crystal, symmetry, system, theory, density of states within about 0.4 eV of the Fermi energy [states/eV per atom]
C1 Ru2 Y1 Zn2, P4/mmm, "P substituting for C, 1/4 substitution", r²SCAN, 0.364